Calculated properties

According to optB88-vdW//rev-vdW-DF2, the reaction Ti(CH3)2Cp2* + H* → Ti(CH3)2(Cp)* + CpH* on Si-terminated C49-TiSi2(021) (axes a < c < b) (remark: this method puts whole depositions too far uphill) has a ΔEr (each adsorbed species calculated separately) of 0.03 eV.

According to r²SCAN, Mg and W co-doped wurtzite GaN (12.5% and 4.17% of cation sites, respectively) (zero external stress, single Ga40Mg6W2N48 SQS cell, concerted ferroelectric switching via layered hexagonal geometry) (remark: not checked against measurements) has an energy barrier for polarization reversal of 342.2 meV per formula unit, a relative energy of the reversed state (initial state = 0, dopants not redistributed) of 5.6 meV per formula unit and a Ps = ΔP/2 along the c axis of 129.2 μC/cm².

According to harmonic transition-state theory on r2SCAN+rVV10//rev-vdW-DF2, the reaction Ru(hfac)2(CO)2* → Ru(hfac)(CO)2* + hfac* on Ru(0001) precovered with 5.0 H per nm² (1.59 nm² cell, hfac: hexafluoroacetylacetonate) (remark: the same calculation in rev-vdW-DF2 missed its lab check on clean surfaces' barriers; the search may have missed a lower arrangement of the layer; any barrier to entering the layer is left out; DFT didn't follow the whole path; may be too fast, as any rise to the separated fragments isn't counted) has a log10 of the unblocked reaction probability per gas-surface encounter at 300 °C (no blocking by the layer) of 0.0.

At the detailed balance with unit sticking on rev-vdW-DF2 level, Al(dmap)I2 adsorbed on Al/Cu-terminated θ-CuAl2(101) (dmap: 1-dimethylamino-2-propoxide) (remark: this method missed its lab check on binding energies; some starts fell apart, so it may be short-lived) shows a log10 of the desorption rate constant in s⁻¹ at 200 °C of 3.1, a log10 of the desorption rate constant in s⁻¹ at 300 °C of 5.8 and a log10 of the desorption rate constant in s⁻¹ at 400 °C of 7.6.

According to B2GP-PLYP-D3(BJ)//ωB97X-D3(BJ), the gas-phase dissociative electron attachment e⁻ + Cr(C2Me2)(CO)4 → Cr(CO)4⁻ + MeC≡CMe (C2Me2: 2-butyne) (remark: not checked against measurements; spin-contaminated) has a thermochemical onset at 0 K of 0.48 eV.

According to HSE06 at r2SCAN's lattice, a beryllium substitutional on gallium neighboring a calcium substitutional on gallium in monoclinic gallium oxide (charge 0, at a 6-fold site of Ga and a 4-fold site of Ga, C1 symmetry, local vibrational mode: the 2nd highest of 2, shared by the defect's O and Be) (remark: its lab check passed, but had no case like this) has a wave number within the harmonic approximation of 948 cm-1.

According to r2SCAN+rVV10, the ligand transfer O* + CF4 → O-CF3* + F*, which hands F to a top In atom (originally bonded to 5 O) on In2O3 (bixbyite), (111) surface, no adsorbates (1.78 nm² surface cell) has a difference in zero-point energy between the transition state and the adsorbed state (TS minus adsorbed) of -0.04 eV, a ZPE correction to ETS (referenced to separated reactants) of -0.03 eV and a change in zero-point energy on adsorption, before reaction of 0.01 eV.

According to LC-ωPBE-D3(BJ)/SMD//B3LYP-D4 with no outer waters, the aqueous conversion of [Sc(C4H5O6)(H2O)6]²⁺ (dodecahedral, singlet, ligand bound by 1 alcohol OH and 1 carboxyl O, protonated at alcohol O, carboxyl O and coordinated alcohol O) to [Sc(C4H5O6)(H2O)5]²⁺ (square antiprismatic, singlet, ligand bound by 1 alcohol OH and 2 carboxyl O, protonated at alcohol O, carboxyl O and coordinated alcohol O) (balanced by liquid water; ligand, in any protonation state: L-tartrate) (remark: not checked against measurements) has a ΔG° at 25 °C of -3.3 kJ/mol.

According to RPBE ΔSCF on r2SCAN+rVV10 geometries, a Br atom (bonded to 3 Ir of the surface) of reacted TiBr4 (split into Br3Ti (on Ir and O) and Br (on Ir)) on p(2×2)-O/Ir(111) (0.25 ML, fcc hollow) (adsorbed at a surface density of 0.98 × 10¹⁴ per cm²) (remark: not checked against measurements; other products may be lower) has a Br 3d5/2 BE shift (after adding the work function of the surface without adsorbates, reference: Br attached to Ti in TiBr4 vapor) of -1.39 eV.

According to harmonic transition-state theory on r2SCAN+rVV10//rev-vdW-DF2, *CH2CHCHCH2 → *CH2CHCCH2 + *H on Rh(211) predosed with oxygen to 5.6 atoms nm⁻² (surface cell area 1.07 nm²) (remark: the same calculation in rev-vdW-DF2 missed its lab check on clean surfaces' barriers; the layer rearranges into a higher form than its reference, and a lower one may exist; the search may have missed a lower arrangement of the layer; any barrier to entering the layer is left out; the slab's lower magnetic state isn't used) has a log10 of the unblocked reaction probability per gas-surface encounter at 300 °C (no blocking by the layer) of 0.0.

According to PBEsol, the Σ9 (221)[1-10] symmetric tilt GB in fcc Al with substitutional Bi (1 Bi atom per 0.48 nm² of GB, loaded normal to the GB at 0 K, lateral dimensions fixed, 80-site bicrystal, minimum width 5.6 Å, GB spacing 14 Å, strain relative to the clean bicrystal length, tension positive) has a normal stress σ at a strain of 0% of -1.5 GPa and a normal stress σ at a strain of 3% of 1.3 GPa.

According to r2SCAN+rVV10, the etch step *YCl + HCl(g) → *YCl-Cl + H (on 1 O) (HCl splitting its H-Cl bond; once the site has reacted with 1 HCl) on Y2O3(111) (bixbyite, Ia-3, clean surface) (1.94 nm² surface cell) (remark: not checked against measurements; no saddle was found; the barrier from the intact adsorbed state is unknown) has an E_act (measured from the beginning of the reaction pathway) of 0.00 eV.

At the r²SCAN level, (100) cleavage with Cu replacing Ti atoms at the fracture plane in cubic titanium nitride (TiN) (Fm-3m) (2.79 Cu/nm² (1 per 4 in-plane primitive cells), charge-neutral cell, cleavage between planes 2.12 Å apart, Ti and N outermost on both faces, Cu on the relaxed post-cleavage surface) shows a workfunction (of the face with Cu) of 3.2 eV.

At the HSE06 on r2SCAN geometries level, a Zn atom (bonded to 3 O; to 4 O without the defect; 3.68 Å from the defect) at interstitial H (charge -1; as a hydroxyl; nearest metals Ga at 2.5 Å, Zn at 2.5 Å, Zn at 2.5 Å, Ga at 3.0 Å and Ga at 3.0 Å) in amorphous oxide of Ga and Zn in the atomic ratio 2:1 (remark: such values missed their lab check; a learned potential made the glass; metals trap two of the electrons; includes a lasting rearrangement of the glass) shows a ⁶⁷Zn C_Q of 52.0 MHz.

At the r2SCAN+rVV10 level, a shorted PbZr0.5Ti0.5O3-based FeCAP (P4mm phase, (001) orientation) with Rh(001) electrodes (17 cation planes thick, ending in PbO, ordered alloy, fcc Rh strained to fit the film, single domain, planes counted from the interface that the polarization points away from) (remark: not checked against measurements; the electrode is strained by up to 6.0%; an interface reacted) shows a local cation–anion polar displacement normal to the interface at cation plane 13 of 0.48 Å, a local cation–anion polar displacement normal to the interface at cation plane 14 of 0.36 Å, a local cation–anion polar displacement normal to the interface at cation plane 15 of 0.47 Å, a local cation–anion polar displacement normal to the interface at cation plane 16 of 0.36 Å and a local cation–anion polar displacement normal to the interface at cation plane 17 of 0.54 Å.

According to LAK on r2SCAN geometries, an O atom (bonded to 3 In and 1 Zn; 3.86 Å from the defect) at interstitial H (charge -1; as H on metal; nearest metals In at 1.8 Å, In at 1.8 Å, In at 3.2 Å, In at 3.5 Å and In at 3.6 Å) in amorphous In-Zn oxide (In:Zn = 2:1) (remark: such values missed their lab check; a learned potential made the glass; usually not the lowest form at this charge; includes a lasting rearrangement of the glass) has a ¹⁷O NMR quadrupolar coupling parameter C_Q of 1.85 MHz.

At the rev-vdW-DF2 level, an ordered monolayer of the phosphonic acid C11H26NO3P (R-PO(OH)2 → RPO3H* + H*, R = 11-aminoundecyl, H* on a surface anion) on adsorbate-free rutile-type TiO2(110) (surface density 5.23 molecules per nm², 2 in each cell) (remark: sensitive to the slab's thickness; not every molecule is bonded to the surface; protons moved, so the layer isn't quite the equation's product) shows a number of tail bonds in the gauche conformation of 0 per cell, an average number of bonds to the surface of 1 per molecule and a mean d(O_mol–Ti_surf) of 2.04 Å.

According to DD-PBE0 on HSE06 geometries, a sodium substitutional on aluminum in alpha-alumina (charge +1, spin 3/2, about C3 symmetry, nucleus: Al with 6 O at 1.78 to 2.03 Å, 1.96 Å from the atom with the most spin, mean of 3 alike) (remark: the ground state is unsure) has a ²⁷Al CQ of 5.03 MHz and a local spin population from Voronoi analysis of -0.007 electrons.

At the r²SCAN level, the P63mc phase of ZnO incorporating 2.6×10²¹ Ge atoms per cm³ in place of 6.25% of its Zn atoms (periodic neutral dopants, r2SCAN lattice of the undoped material, dopant site symmetry m, SOC not included) (remark: not checked against measurements) shows a shift caused by doping in the lowest of the levels split from the top of the valence band of -0.199 eV, a spectral weight w of the lowest-lying state split from the VB edge of 14 %, an energy of the second-lowest VBM-derived level in the doped crystal relative to the undoped VBM of -0.051 eV, a Bloch spectral weight of the second level of the split VBM in order of increasing energy of 36 %, a change on doping of the energy of the third-lowest level split off the valence band edge of -0.009 eV and a SW of the third-lowest valence-band-edge sublevel of 14 %.

According to HSE06 on r2SCAN geometries, an O atom (bonded to 3 In and 1 Zn; 3.09 Å from the defect) at an O vacancy (charge 0; the missing O was bonded to 3 In and 1 Zn; nearest metals Zn at 1.7 Å, In at 2.0 Å, In at 2.2 Å, In at 2.8 Å and Zn at 3.0 Å) in non-crystalline In–Ga–Zn oxide with [In]:[Ga]:[Zn] = 5:1:3 (remark: such values missed their lab check; a learned potential made the glass; it may ionize in a larger cell) has a ¹⁷O NMR quadrupolar coupling parameter C_Q of 2.39 MHz.

At the ωB97M-V/SMD//B3LYP-D4 level, the second intermediate in the aqueous cleavage of the Ge-Ge bond of GeH2-Ge on an edge of a ten-atom cage cut from germanium and capped with H, as on a (100) face (a cluster model of germanium) by F⁻ (3 further explicit waters, etchant at 1 mol/L, direct path with no adduct; at this point: with the bond broken and a new group on the center) shows a partial charge on the central Ge from IAO population analysis of 0.70 e and a leaving-germanium IAO charge of -0.37 e.

According to r2SCAN + spin-orbit coupling + Boltzmann transport with a constant mean free path, orthorhombic Rh4La3Ge4 (Immm) (r2SCAN-relaxed structure, a < b < c) (remark: the same calculation in r2SCAN missed its lab check; so anisotropic that a polycrystal's value can lie far from the mean) has an apparent carrier conc. n_Hall at 295 K (from magnitude of avg. RH) of 3.06 ×10²² cm⁻³ and a Hall mobility at 295 K normalized to a 1 nm mean free path of 0.865 cm² V⁻¹ s⁻¹.

At the HSE06//r2SCAN+rVV10 level, HF/β-Si3N4(0001) (reconstructed, initially bare, HF coverage 9.3 nm⁻²) (1.50 nm² surface cell) (remark: a rebuilt layer, which a real surface needn't reach) shows a change in vacuum level on surface modification, aligned to the potential in the slab interior of -0.87 eV.

At the RPBE on r2SCAN geometries level, Sn migration by the vacancy mechanism in Ta2C (P-3m1) (on Ta's site, paired with a vacancy of Ta) (remark: not checked against measurements; activation energies built on it missed their lab check) shows an Em in the (001) plane of 4.33 eV, an upper limit on the migration energy for diffusion in all three dimensions of 6.28 eV and an E_saddle,max (solute hops) − E_min (solute–vacancy pair) of 4.33 eV.

At the RPBE//rev-vdW-DF2 level, the SiH2Cl2* → SiH2Cl* + Cl* reaction on dmap-precovered (1.9 dmap/nm²) NiSi(111) with Ni/Si termination (1.54 nm² cell, dmap: 1-dimethylamino-2-propoxide) (remark: the layer has a lower arrangement that the search missed; the barrier may be too high, as the path starts above the reactants' lowest state; only an estimate, as no saddle converged; the clean surface's cell may differ in width; the clean surface's value is doubtful; it binds differently on the clean surface) shows a transition-state destabilisation relative to the clean surface, both energies referenced to the gas (positive = less stable) of 0.90 eV.

At the HSE06 level, a near-interface H_i at the GaN(0001)/pseudomorphic Al0.5Ga0.5N interface (2.4 Å into the Al0.5Ga0.5N from interface 1, the Ga face, (0001), of GaN against Al0.5Ga0.5N, bonded to 1 N at charge +1, bonded to 1 Al + 2 Ga at charge -1) (remark: one site in one model; this method missed its lab check) shows an effective correlation energy U for defect charge q = 0 of -1.70 eV.

At the r2SCAN+rVV10 level, a single Bi adatom on uncoated GaAs(110) shows a minimum adatom–As distance in the ground-state adsorption geometry of 2.85 Å, an elevation above the unadsorbed surface's outermost atom at the energetically lowest site of 1.12 Å, a Bader partial charge at the energetically preferred site of 0.16 e and a magnitude of the Hirshfeld atomic spin population N↑ − N↓ of the adatom at the minimum-energy site of 0.58 Bohr magnetons.

At the PBE0-D3(BJ) level, the gas-phase reaction cyclo[CH2CH2CHCHCHCHCHCH] → cyclo[CCCH2CH2CHCHCHCH] + H2 (remark: not checked against measurements) shows a reaction enthalpy at 298 K of 152.0 kJ/mol and a reaction entropy at 298 K and 1 bar of 129 J/(mol K).

According to RPBE on r2SCAN+rVV10 geometries, a w-Al0.67Sc0.33N(0001) capacitor (Mo(110) electrodes, shorted, V = 0) (8 cation planes thick, ordered alloy with zigzag chains of the rarer cation, bcc Mo strained to fit the film, single domain, with Ti in place of the metal of the electrode's first plane at its top interface, polarized away from the top interface) (remark: not checked against measurements) has a modification-induced shift of the top electron barrier height relative to the unmodified interface of -0.49 eV.

At the HSE06+rVV10 on r2SCAN+rVV10 geometries level, Ca adatom on a free-standing 1H-MoSe2 monolayer with a V_Se2 column vacancy (top and bottom Se of the same column missing) (remark: the same calculation in r2SCAN+rVV10 missed its lab check) shows a binding strength at the deepest site, measured from the isolated atom (positive if bound) of 3.52 eV, an ETS − E_free atom for penetration through the sheet of -0.54 eV, an energy of the lowest-energy site referenced to the adatom on the pristine sheet of -2.30 eV and an energy change from an adatom on the pristine sheet to the transition state for crossing the sheet of 0.68 eV.

At the r2SCAN+rVV10 level, a vacuum-separated Hf0.5Zr0.5O2 (111) slab containing 4 cation planes and constructed from the non-centrosymmetric orthorhombic structure (space group Pca2_1) (polar c axis, layer-by-layer Hf/Zr ordering, coverage of 4 H2O on each face with 1 H⁺ relocated from the positive to the negative face, both per 45 Å²) (remark: not checked against measurements; some molecules are loosely bound and turn easily; sensitive to the arrangement of H; the k-mesh can miss a band edge) shows an electron affinity (positive polarization face) of 1.75 eV.

According to HSE06 + transition-state theory with a kT/h prefactor, regular Al–O bond near the interface between amorphous Si3N4 and amorphous Al2O3 on top of it (1.1 Å into the amorphous Al2O3 from interface 1, total charge 0, reaction: Al-O + H2 → Al-H + H-O) (remark: one path at one site in one model; not checked against measurements) has a common logarithm of the forward rate coefficient in s⁻¹, with zero-point correction, at 125 °C of -6.3, a common logarithm of the forward rate coefficient in s⁻¹, with zero-point correction, at 400 °C of 1.8, a log10 k_−1 (k_−1 in s⁻¹, reverse step, ZPE-corrected) at 125 °C of 7.1 and a log10 k_−1 (k_−1 in s⁻¹, reverse step, ZPE-corrected) at 400 °C of 9.7.